Computed values

formula, symmetry, case, theory, magnetic moment of Os (at the transition state) [μB], relaxation volume (at the transition state) [Å³], shortest Os-Hf distance (at the transition state) [Å]
hexagonal hafnium metal, "P63/mmc, No. 194", "osmium diffusion by exchange with a vacancy, substitutional on the Hf site, paired with V_Hf", DFT-r2SCAN, 0, -15.1, 2.51